product complex of the gas-phase abstraction Mo((CH3)3CN)2Cl2 + CH3 → Mo((CH3)3CN)2Cl + CH3Cl, doublet
functional: ωB97X-D3(BJ)
r(Mo–Cl) of the scissile bond: 2.59 Å
Mo–Cl Mayer BO (bond cleaved in the reaction): 0.35
C-Cl bond distance (bond that forms during the reaction): 1.79 Å
bond order (Mayer) of the C–Cl bond formed on going from reactants to products: 0.89

zinc blende Si₀.₅Ge₀.₅, point defect Mnᵢ, an ordered alloy, charge +1, spin 2, about C3v symmetry, nucleus: Mn with 4 Si at 2.40 to 2.52 Å and 6 Ge at 2.81 to 2.83 Å, part of the defect and with the most spin
functional: HSE06
remark: not checked against measurements
nuclear quadrupole coupling constant of ⁵⁵Mn: -53.5 MHz
η: 0.00

activated complex in the gas-phase protolytic reaction ReCl₅ + CH₃CH(CH₃)OH → Re(CH₃CH(CH₃)O)Cl₄ + HCl, triplet path
functional: ωB97X-D3(BJ)
forming H–Cl bond length: 1.44 Å
Mayer bond order of the incipient H···Cl bond: 0.67

reaction intermediate for cleavage of the Al–As bond in AlCl₂(H₂O)-AsH₂ (AlAs cluster model) by HF in aqueous solution, 3 further explicit waters, etchant at 1 mol/L, direct path with no adduct; at this point: with the bond whole and no new group other than water on the metal
functional: B3LYP-D4/C-PCM
interatomic distance r(Al-As) for the bond to the departing group: 2.694 Å

pristine α-Al₂O₃(0001), C atom (in C2H7OSi; bonded to 3 H and Si; one of 2 alike) of reacted SiMe3(OH) (split into C2H7OSi (on Al and O) and CH3 (on Al)), coverage 0.73 per nm²
functional: PBEsol ΔSCF on r2SCAN+rVV10 geometries
remark: not checked against measurements; other products may be lower
core-level C 1s binding-energy shift (relative to C bonded to 3 H and Si in gaseous SiMe3(OH)): -0.39 eV

m-hafnia, (Sc_Hf–Ta_Hf) defect complex, in its lowest form at each charge
functional: HSEsol
remark: the supercell may bias an open shell's anisotropy; not checked against measurements
lowest principal elastic dipole moment at charge -1 and EF = Ev (positive sign: defect expands the lattice): -5.4 eV
intermediate principal value of the elastic dipole tensor (positive = expansive) for charge state -1, Fermi level at the VBM: -2.4 eV
elastic dipole tensor, max. principal value (q = -1, EF at VBM, > 0 for expansion): 3.1 eV

SiH₃–Cl bond-breaking step SiH₃Cl* → SiH₃* + Cl* on Si-terminated NbSi₂(101̄2) with 3.9 N(CH₃)₂ nm⁻² preadsorbed, 1.53 nm² cell
functional: r2SCAN+rVV10//rev-vdW-DF2
remark: the same calculation in rev-vdW-DF2 missed its lab check on clean surfaces' barriers; the layer rearranges into a higher form than its reference, and a lower one may exist; only an estimate, as no saddle converged; it binds differently on the clean surface
ΔETS relative to the clean surface (gas-phase reference for both): 0.63 eV

polar orthorhombic (Pca21) ZrO2 with La on 12.5% of the cation sites and W on 6.25% of the cation sites, stress-free, one quasi-random Zr26La4W2O64 cell, uniform polarization reversal with oxygen crossing the cation planes, through Pbcm
functional: r2SCAN
remark: the same calculation in r2SCAN+rVV10 missed its lab check; real films switch at far lower fields
intrinsic coercive field for forward switching, from the steepest slope of the energy path: 15.3 MV/cm
intrinsic coercive field for backward switching, from the steepest slope of the energy path: 19.0 MV/cm

third TS of the aqueous GaCl₂(H₂O)-SbH₂ + H₃PO₄ reaction (Ga-Sb bond-breaking pathway, cluster model of GaSb), 3 further explicit waters, etchant at 1 mol/L, a path on which the metal first binds the new group; at this point: Ga-O forms and Ga-Sb breaks
functional: B3LYP-D4/C-PCM
interatomic distance r(Ga-Sb) for the bond to the departing group: 2.710 Å
imaginary frequency magnitude: 64 cm⁻¹
forming Ga–O bond distance: 2.861 Å
attack angle relative to the bond to the leaving group: 174 °

bare (001) surface of C54-TiSi₂, surface Ti atom (bonded to 8 Si, and to O and C of the adsorbate; level with the adsorbate-free surface's top heavy atom) beside intact adsorbed Mo(CO)6, coverage 0.64 per nm²
functional: RPBE ΔSCF on r2SCAN+rVV10 geometries
remark: its lab check passed, but had no case like this; the thin slab distorts; the surface is metastable, as it has a lower form; its calibration, in a metal, may not carry over; at best metastable, as a reacted form is lower
Ti 2p3/2 core-level binding energy (CLBE, Fermi-level reference, aligned to one measured peak): 453.91 eV

Si(100)-(2×1):Cl with one Cl per dimer Si atom, recoil ejection of Si from the surface, kick along the outward normal to the Si atom, which has 4 Si-Si bonds to the surface and lies 3.15 Å below the highest atom, 1.18 nm² cell at 0 K
functional: r2SCAN molecular dynamics
remark: not checked against measurements
estimated kinetic energy remaining in the outward motion of Si once free of the surface, given a recoil of 13.44 eV: 0.14 eV
estimated kinetic energy remaining in the outward motion of Si once free of the surface, given a recoil of 13.87 eV: 0.40 eV
estimated kinetic energy remaining in the outward motion of Si once free of the surface, given a recoil of 15.1 eV: 1.37 eV
estimated kinetic energy remaining in the outward motion of Si once free of the surface, given a recoil of 15.93 eV: 1.76 eV

4L-WS₂ (AbA CaC AbA BcB), sites lettered from the bottom, anions in capitals
functional: rev-vdW-DF2
remark: not checked against measurements; this method probably binds layers somewhat too strongly
interlayer binding energy per interface: 22.50 meV/Å^2

tetragonal STO in I4/mcm, tetragonal, point defect Pd_Ti, net spin 1 μB at charge -1 and 2 μB at charge -2
functional: HISS
remark: depends on the cell's size; may include a distortion of the host itself
ΔQ (-1/-2): 2.58 amu^½ Å
largest atomic displacement between the -1 and -2 charge states: 0.18 Å

α-quartz silica, (N_O–Fᵢ) defect complex, net spin 0 μB at charge 0 and 1 μB at charge -1
functional: DD-r2SCAN
transition level ε(0/-) measured from the VBM: 5.97 eV
transition level ε(0/-) measured down from the CBM: 4.61 eV

tantalum nitride in Fm3̄m, cubic, freestanding [110]-oriented nanowire, 0.42 nm in diameter,, 4 atoms per repeat, as Ta2N2
functional: r2SCAN
remark: magnetic here, unlike the bulk, perhaps spuriously
average bond length change upon relaxation from the ideal cut: -8.5 %
max. NW cross-sectional width (nucleus to nucleus): 2.7 Å

Al(CH₃)₂ adsorbed on Al-terminated D023-ZrAl₃(110)
functional: r2SCAN+rVV10//rev-vdW-DF2
remark: the same calculation in rev-vdW-DF2 missed its lab check; some starts fell apart, so it may be short-lived
formation energy relative to Al(s), CH₄(g) and H₂(g): 0.56 eV